First-principles data

formula	symmetry	case	method	remark	substitution energy [eV]
BaTiO3	Pmm2	N substituting for O (site 2 of 3), under +0.8% of biaxial strain in the (100) plane, 1 in 24	SevenNet-0+D3(BJ) (machine-learned potential)	-	4.64
LaY3Se4	No. 221	strontium substituting for lanthanum, 1 in 4	DFT (LDA)	-	0.02
marshite (CuI)	-	tellurium substituting for iodine, 1 in 16	DFT-PBEsol	-	0.69
NaCl-type SnAs	-	germanium substituting for arsenic, 1 in 16	DFT (LDA)	-	0.53
CePd2Si2	I4/mmm	Ga substituting for Si, under -1.6% of biaxial strain in the (001) plane, 1 in 10	DFT-PBEsol	-	0.68
TiAs	P63/mmc	Sn substituting for As (site 2 of 2), 1 in 16	DFT-PBE	-	1.54
TiWC	P3m1	Hf substituting for Ti, 1 in 9	DFT-PBEsol	-	0.30
NbReSi	No. 157	antimony substituting for silicon (6-fold site), 1 in 9	DFT-r2SCAN	-	2.87
SrAuAs	No. 63	silicon substituting for arsenic, under +3% of biaxial strain in the (10-10) plane (on the ordered crystal's own axes), 1 in 8	DFT-PBE	-	0.73
beta-quartz-type BeF2	-	gallium substituting for beryllium, 1 in 9	PET-OMat-S (machine-learned potential)	-	4.58
AlN	-	germanium substituting for aluminum, under +2.4% of biaxial strain in the (0001) plane, 1 in 36	DFT-PBEsol	-	4.54
ordered W0.5Mo0.5N	No. 25	bismuth substituting for tungsten, 1 in 8	DFT-PBEsol	-	3.97
RuAl2	No. 70	zinc substituting for aluminum, 1 in 16	DFT-PBEsol	-	1.13
CuPt-type In0.5Ga0.5P	-	silicon substituting for phosphorus (next to 3 Ga and 1 In), under +1.5% of biaxial strain in the (0001) plane ({111} on the underlying cubic axes), 1 in 14	DFT-PBE	-	1.56
Cd3S2Se	No. 156	gallium substituting for cadmium (site 5 of 6), 1 in 18	SevenNet-l3i5+D3(BJ) (machine-learned potential)	-	-0.25
GeBi2S2Te2	-	P substituting for S (6-fold site) in a sheet, 1 in 8	revTPSS	doubtful: it includes the strain energy of another functional's geometry	1.23
InGaAl2N4	No. 111	zinc substituting for gallium, 1 in 4	DFT-PBEsol	-	2.40
NbWSe4	No. 164	vanadium substituting for tungsten, 1 in 6	PBE+D3(BJ)	-	-0.25
ordered In0.375Al0.625Sb	No. 6	arsenic substituting for antimony (site 4 of 8), 1 in 16	DFT-PBE	doubtful	-0.20
ordered Ge0.0625Si0.9375	No. 38	phosphorus substituting for silicon (site 10 of 11), 1 in 30	RPBE	doubtful: it includes the strain energy of another functional's geometry	0.36
HfTiSSe3	No. 156	chlorine substituting for selenium (site 3 of 3), 1 in 12	PBE+D3(BJ)	-	-0.80
Zr3N2	No. 167	oxygen substituting for nitrogen, 1 in 12	MACE-MPA-0 (machine-learned potential)	-	-1.65
Ti3Nb2N5	No. 12	carbon substituting for nitrogen (site 3 of 3), 1 in 15	DFT-PBEsol	-	1.55
Nb2SSe3	P3m1	As substituting for S, 1 in 4	MACE-MPA-0 (machine-learned potential)	doubtful: it includes the strain energy of another functional's geometry	1.94